Computed values

At the DFT-r2SCAN level, Nb on Hf's site next to interstitial N in monoclinic HfO2 (P21/c) (charge +2) (remark: such values missed their lab check) shows an initial-state O 1s binding-energy shift from the perfect crystal (one atom 2.9 Å from the defect's centre) of 0.90 eV, an initial-state O 1s binding-energy shift from the perfect crystal (one atom 3.1 Å from the defect's centre, the lower in value of 2 sorts there) of 0.29 eV, an initial-state O 1s binding-energy shift from the perfect crystal (one atom 3.1 Å from the defect's centre, the higher in value of 2 sorts there) of 0.37 eV, an initial-state O 1s binding-energy shift from the perfect crystal (one atom 3.5 Å from the defect's centre) of 0.45 eV and an initial-state O 1s binding-energy shift from the perfect crystal (one atom 3.7 Å from the defect's centre) of 0.29 eV. According to DFT-r2SCAN, a pair made of a C atom occupying an O lattice site and a Cl atom occupying an O lattice site in monoclinic ZrO₂ (defect charge +3, O site with CN = 3, host d(O–Zr) = 2.05–2.16 Å) (remark: such values missed their lab check) has an initial-state O 1s binding-energy shift from the perfect crystal (one atom 2.4 Å from the defect's centre, the lower in value of 2 sorts there) of 0.67 eV, an initial-state O 1s binding-energy shift from the perfect crystal (one atom 2.4 Å from the defect's centre, the higher in value of 2 sorts there) of 2.09 eV, an initial-state O 1s binding-energy shift from the perfect crystal (one atom 2.6 Å from the defect's centre) of 0.68 eV, an initial-state O 1s binding-energy shift from the perfect crystal (one atom 2.9 Å from the defect's centre, the 3rd highest in value of 3 sorts there) of 0.53 eV, an initial-state O 1s binding-energy shift from the perfect crystal (one atom 2.9 Å from the defect's centre, the 2nd highest in value of 3 sorts there) of 0.63 eV and an initial-state O 1s binding-energy shift from the perfect crystal (one atom 2.9 Å from the defect's centre, the highest in value of 3 sorts there) of 1.96 eV.